DFT (PBEsol) gives ZrTiMo in P3m1 a second-order elastic constant C13 of 108.0 GPa, a second-order elastic constant C33 of 189.7 GPa, a second-order elastic constant C44 of 55.55 GPa, an intraband plasma frequency ωp (isotropic average) of 4.105 eV, a Drude plasma frequency for light polarized in the basal plane of 2.950 eV and an ωp ∥ c of 5.757 eV.

rVV10 gives ordered W0.5Mo0.5S1.75Se0.25 in P3m1 a second-order elastic constant C13 of 13.06 GPa, a second-order elastic constant C33 of 56.95 GPa, a second-order elastic constant C44 of 14.00 GPa and a polycrystalline Poisson's ratio ν (Hill average) of 0.238.

r2SCAN meta-GGA gives CuCo5 in P-62m a second-order elastic constant C13 of 122.8 GPa, a second-order elastic constant C33 of 385.3 GPa, a second-order elastic constant C44 of 85.14 GPa, a largest atomic spin magnetic moment of 1.851 Bohr magnetons, a polycrystalline Poisson's ratio ν (Hill average) of 0.324 and a longitudinal wave speed cL in a polycrystal of 5.968 km/s.

HSE06 hybrid DFT predicts that Ti2HfNi in P4/mmm has a second-order elastic constant C13 of 97.19 GPa, a second-order elastic constant C33 of 180.4 GPa, a second-order elastic constant C44 of 59.02 GPa, a polycrystalline Poisson's ratio ν (Hill average) of 0.303, a longitudinal wave speed cL in a polycrystal of 5.038 km/s and a S-wave velocity of the polycrystalline material of 2.676 km/s.

DFT (PBEsol) predicts that ZnTiN2 in I-42d has a second-order elastic constant C13 of 149.2 GPa, a second-order elastic constant C33 of 228.4 GPa, a second-order elastic constant C44 of 80.41 GPa, a polycrystalline Poisson's ratio ν (Hill average) of 0.347, a longitudinal wave speed cL in a polycrystal of 7.070 km/s and a S-wave velocity of the polycrystalline material of 3.419 km/s.

rVV10 predicts that SnHgSe2 in P63mc has a second-order elastic constant C13 of 13.82 GPa, a second-order elastic constant C33 of 37.85 GPa, a second-order elastic constant C44 of 3.02 GPa and a polycrystalline Poisson's ratio ν (Hill average) of 0.376.

DFT (PBEsol) predicts that InSc in P4/mmm has a second-order elastic constant C13 of 64.44 GPa, a second-order elastic constant C33 of 102.6 GPa, a second-order elastic constant C44 of 61.40 GPa, a polycrystalline Poisson's ratio ν (Hill average) of 0.271, a longitudinal wave speed cL in a polycrystal of 4.559 km/s and a S-wave velocity of the polycrystalline material of 2.555 km/s.

DFT (PBEsol) gives YTeI in P4/nmm a second-order elastic constant C13 of 32.86 GPa, a second-order elastic constant C33 of 111.4 GPa, a second-order elastic constant C44 of 0.45 GPa and a polycrystalline Poisson's ratio ν (Hill average) of 0.424.